Computed values

r2SCAN predicts that CuHg2AlS4 in I-42m has a mean electron mass of 0.11 electron masses. r2SCAN+rVV10 gives monoclinic K2 Li1 Na1 O4 Zn2 in Cm a mean electron mass of 0.36 electron masses. PBEsol gives tetragonal Cl4 Cu1 Ga1 in I-4 a mean electron mass of 0.50 electron masses. PBEsol gives orthorhombic Cl3 Cs1 Sn1 in Pnma a mean electron mass of 0.84 electron masses. mBEEF gives rhombohedral Br1 Sb1 Sr2 in R-3m (remark: doubtful) a mean electron mass of 0.47 electron masses. optB88-vdW gives monoclinic H1 S1 Se1 Y1 in Pm a mean electron mass of 1.14 electron masses. SG4 predicts that rhombohedral S2 Se2 Te1 Zn5 in R3m (remark: doubtful: the gap is so narrow that the bands may be inverted) has a mean electron mass of 0.11 electron masses. r2SCAN+D3(BJ) predicts that monoclinic Sb1 Sc1 Se2 Te1 in Cm has a mean electron mass of 0.61 electron masses.